- free-standing (111) slab of polar orthorhombic (Pca21) ZrO<sub>2</sub> with 3 cation layers, c-axis polarization, per 46 Å² cell: 1 extra OH⁻ on the positive side, 1 extra H⁺ on the negative side: r²SCAN+rVV10 (remark: not checked against measurements) surface stress along the cell's 7.17 Å edge (positive if tensile) 4.99 N/m, surface stress perpendicular to the cell's 7.17 Å edge (positive if tensile) 2.75 N/m, magnitude of the shear surface stress along the cell's 7.17 Å edge 0.15 N/m